First-principles data

Compound & Symmetry & Theory & Result \\
\hline
CaHgP2O7 & P-1 & r²SCAN & electrons per atom (filled shells, Hg 5d) 9.9; band centre from the valence band top (filled shells, Hg 5d) -4.53 eV; electrons per atom (filled shells, P 3p) 1.1; band centre from the valence band top (filled shells, P 3p) -5.36 eV; electrons per atom (filled shells, O 2p) 5.1; band centre from the valence band top (filled shells, O 2p) -3.04 eV \\
hexagonal Mn₃Sn & P6₃/mmc & r²SCAN & electrons per atom (filled shells, Mn 3d) 5.7; band centre from the Fermi level (filled shells, Mn 3d) -2.97 eV; electrons per atom (filled shells, Sn 5s) 1.5; band centre from the Fermi level (filled shells, Sn 5s) -8.35 eV; electrons per atom (filled shells, Sn 5p) 3.5; band centre from the Fermi level (filled shells, Sn 5p) -3.60 eV \\
Zn3(AsO4)2 & C2/c & r²SCAN & electrons per atom (filled shells, Zn 3d) 9.9; band centre from the valence band top (filled shells, Zn 3d) -3.94 eV; electrons per atom (filled shells, As 4s) 0.5; band centre from the valence band top (filled shells, As 4s) -8.70 eV; electrons per atom (filled shells, As 4p) 1.2; band centre from the valence band top (filled shells, As 4p) -4.71 eV \\
BaMgAu4In2 & R-3m & r²SCAN & electrons per atom (filled shells, In 5p) 2.6; band centre from the Fermi level (filled shells, In 5p) -3.11 eV \\
La2ScVO6 & P21/c & r²SCAN+U & electrons per atom (filled shells, La 5d) 1.1; band centre from the valence band top (filled shells, La 5d) -4.25 eV; electrons per atom (filled shells, La 4f) 0.2; band centre from the valence band top (filled shells, La 4f) -3.31 eV; electrons per atom (filled shells, Sc 3d) 1.2; band centre from the valence band top (filled shells, Sc 3d) -4.27 eV \\
Ba₂BiSbO₆ & Pn-3 & r²SCAN & electrons per atom (filled shells, Ba 5p) 5.9; band centre from the valence band top (filled shells, Ba 5p) -11.96 eV; electrons per atom (filled shells, Bi 6s) 1.7; band centre from the valence band top (filled shells, Bi 6s) -8.10 eV; electrons per atom (filled shells, Bi 6p) 1.2; band centre from the valence band top (filled shells, Bi 6p) -4.81 eV \\
TiV₂Te₆ & P-1 & r²SCAN+rVV10 & electrons per atom (filled shells, Te 5p) 4.3; band centre from the Fermi level (filled shells, Te 5p) -2.70 eV \\
Zr₆ZnS₂ & Pnnm & r²SCAN & electrons per atom (filled shells, Zr 4d) 3.2; band centre from the Fermi level (filled shells, Zr 4d) -1.67 eV; electrons per atom (filled shells, Zn 3d) 9.9; band centre from the Fermi level (filled shells, Zn 3d) -7.13 eV; electrons per atom (filled shells, S 3p) 4.5; band centre from the Fermi level (filled shells, S 3p) -5.71 eV \\
WAl5 & P6322 & r²SCAN & electrons per atom (filled shells, W 5d) 5.5; band centre from the Fermi level (filled shells, W 5d) -2.37 eV; electrons per atom (filled shells, Al 3p) 2.1; band centre from the Fermi level (filled shells, Al 3p) -4.55 eV \\
Sr₁₂P₅N₂ & C2/m & r²SCAN+rVV10 & electrons per atom (filled shells, P 3p) 4.9; band centre from the Fermi level (filled shells, P 3p) -2.37 eV; electrons per atom (filled shells, N 2p) 4.8; band centre from the Fermi level (filled shells, N 2p) -2.15 eV \\
Ni₉SnSb₂ & P4/mmm & r²SCAN & electrons per atom (filled shells, Sb 5s) 1.6; band centre from the Fermi level (filled shells, Sb 5s) -11.13 eV; electrons per atom (filled shells, Sb 5p) 3.5; band centre from the Fermi level (filled shells, Sb 5p) -5.54 eV \\
SrSn₂S₃ & P2₁/c & r²SCAN+rVV10 & electrons per atom (filled shells, Sn 5s) 1.8; band centre from the valence band top (filled shells, Sn 5s) -5.69 eV; electrons per atom (filled shells, Sn 5p) 1.8; electrons per atom (filled shells, S 3p) 4.9; band centre from the valence band top (filled shells, S 3p) -3.00 eV \\
KLiFeBr₄ & I-4 & r²SCAN+U+rVV10 & electrons per atom (filled shells, K 3p) 6.0; band centre from the valence band top (filled shells, K 3p) -12.39 eV; electrons per atom (filled shells, Fe 3d) 6.2; band centre from the valence band top (filled shells, Fe 3d) -3.73 eV; electrons per atom (filled shells, Br 4p) 5.7; band centre from the valence band top (filled shells, Br 4p) -1.74 eV \\
BaCuPdF₆ & C2 & r²SCAN+U & electrons per atom (filled shells, Ba 5p) 5.9; band centre from the valence band top (filled shells, Ba 5p) -10.52 eV; electrons per atom (filled shells, Cu 3d) 9.1; band centre from the valence band top (filled shells, Cu 3d) -3.47 eV; electrons per atom (filled shells, Pd 4d) 8.3; band centre from the valence band top (filled shells, Pd 4d) -1.53 eV \\
LiPuBr₅ & C2/c & r²SCAN+U & electrons per atom (filled shells, Pu 6d) 2.2; electrons per atom (filled shells, Pu 5f) 4.9; band centre from the valence band top (filled shells, Pu 5f) -1.81 eV; electrons per atom (filled shells, Br 4p) 5.3; band centre from the valence band top (filled shells, Br 4p) -1.26 eV \\
CeMnSi₂ & Cmcm & r²SCAN & electrons per atom (filled shells, Si 3p) 2.9; band centre from the Fermi level (filled shells, Si 3p) -3.41 eV \\
Ca₃Ga₂Sn₂ & C2/m & r²SCAN & electrons per atom (filled shells, Sn 5p) 3.5; band centre from the Fermi level (filled shells, Sn 5p) -2.07 eV \\
La₃Rh₇Au₂ & R-3m & r²SCAN & electrons per atom (filled shells, La 5d) 2.1; band centre from the Fermi level (filled shells, La 5d) -2.61 eV; electrons per atom (filled shells, La 4f) 0.2; band centre from the Fermi level (filled shells, La 4f) -1.79 eV; electrons per atom (filled shells, Rh 4d) 8.3; band centre from the Fermi level (filled shells, Rh 4d) -2.17 eV \\
SbP₂O₆F₂ & P-3 & r²SCAN+rVV10 & electrons per atom (filled shells, O 2p) 4.9; band centre from the valence band top (filled shells, O 2p) -5.06 eV; electrons per atom (filled shells, F 2p) 5.5; band centre from the valence band top (filled shells, F 2p) -7.04 eV \\
Tl₂InAt₃ & Immm & r²SCAN+rVV10 & electrons per atom (filled shells, Tl 6s) 2.0; band centre from the valence band top (filled shells, Tl 6s) -5.02 eV; electrons per atom (filled shells, Tl 6p) 1.0; band centre from the valence band top (filled shells, Tl 6p) -3.51 eV; electrons per atom (filled shells, In 5s) 1.9; band centre from the valence band top (filled shells, In 5s) -3.33 eV \\
La₂RhGe₂ & C2/m & r²SCAN & electrons per atom (filled shells, Ge 4s) 1.4; band centre from the Fermi level (filled shells, Ge 4s) -8.39 eV; electrons per atom (filled shells, Ge 4p) 2.8; band centre from the Fermi level (filled shells, Ge 4p) -2.36 eV \\
K₂CrCl₅·H₂O & Pnma & r²SCAN+U & electrons per atom (filled shells, H 1s) 0.4; band centre from the valence band top (filled shells, H 1s) -7.52 eV; electrons per atom (filled shells, Cl 3p) 5.6; band centre from the valence band top (filled shells, Cl 3p) -1.34 eV \\
SrCaRu₂Si₄ & Pm & r²SCAN & electrons per atom (filled shells, Ru 4d) 7.7; band centre from the Fermi level (filled shells, Ru 4d) -2.59 eV; electrons per atom (filled shells, Si 3p) 3.0; band centre from the Fermi level (filled shells, Si 3p) -3.27 eV \\
Sr₂Pt₃Al₈ & P4₂/nmc & r²SCAN & electrons per atom (filled shells, Pt 5d) 9.0; band centre from the Fermi level (filled shells, Pt 5d) -4.34 eV; electrons per atom (filled shells, Al 3p) 2.4; band centre from the Fermi level (filled shells, Al 3p) -3.59 eV \\
Ti₄WRh₃ & P4/mmm & r²SCAN & electrons per atom (filled shells, Ti 3d) 2.8; band centre from the Fermi level (filled shells, Ti 3d) -2.48 eV; electrons per atom (filled shells, W 5d) 5.2; band centre from the Fermi level (filled shells, W 5d) -2.02 eV; electrons per atom (filled shells, Rh 4d) 8.3; band centre from the Fermi level (filled shells, Rh 4d) -3.53 eV \\
LaAsTe & Pnma & r²SCAN+rVV10 & electrons per atom (filled shells, La 5d) 2.0; electrons per atom (filled shells, La 4f) 0.2; band centre from the valence band top (filled shells, La 4f) -1.70 eV; electrons per atom (filled shells, As 4s) 1.7; band centre from the valence band top (filled shells, As 4s) -10.33 eV; electrons per atom (filled shells, As 4p) 3.4 \\
Ca₄AlTi₃Si₄O₁₉F & P-1 & r²SCAN & electrons per atom (filled shells, O 2p) 5.1; band centre from the valence band top (filled shells, O 2p) -2.24 eV; electrons per atom (filled shells, F 2p) 5.7; band centre from the valence band top (filled shells, F 2p) -5.19 eV \\
C₁₄H₈Mn₂MoN₁₂ & P-1 & r²SCAN+rVV10 & electrons per atom (filled shells, Mn 3d) 5.2; band centre from the valence band top (filled shells, Mn 3d) -2.25 eV; electrons per atom (filled shells, Mo 4d) 4.9; band centre from the valence band top (filled shells, Mo 4d) -4.39 eV; electrons per atom (filled shells, C 2p) 2.5; band centre from the valence band top (filled shells, C 2p) -5.18 eV \\
Ba₂PdPuO₆ & R-3 & r²SCAN+U & electrons per atom (filled shells, Ba 5p) 5.9; band centre from the valence band top (filled shells, Ba 5p) -11.75 eV; electrons per atom (filled shells, Pd 4d) 7.9; band centre from the valence band top (filled shells, Pd 4d) -4.18 eV; electrons per atom (filled shells, Pu 6d) 1.6; band centre from the valence band top (filled shells, Pu 6d) -3.82 eV \\
Sc₃AuAl₃Sn₂ & P-62m & r²SCAN & electrons per atom (filled shells, Sc 3d) 1.9; band centre from the Fermi level (filled shells, Sc 3d) -2.03 eV; electrons per atom (filled shells, Au 5d) 9.5; band centre from the Fermi level (filled shells, Au 5d) -6.38 eV; electrons per atom (filled shells, Al 3p) 2.4; band centre from the Fermi level (filled shells, Al 3p) -4.01 eV \\
MgCrP2O7 & P21/c & r²SCAN+U & electrons per atom (filled shells, Cr 3d) 4.4; band centre from the valence band top (filled shells, Cr 3d) -1.59 eV; electrons per atom (filled shells, P 3p) 1.0; band centre from the valence band top (filled shells, P 3p) -7.72 eV; electrons per atom (filled shells, O 2p) 5.0; band centre from the valence band top (filled shells, O 2p) -5.55 eV \\
Ba₂Rh₂In & Immm & r²SCAN & electrons per atom (filled shells, In 5p) 2.2; band centre from the Fermi level (filled shells, In 5p) -2.30 eV \\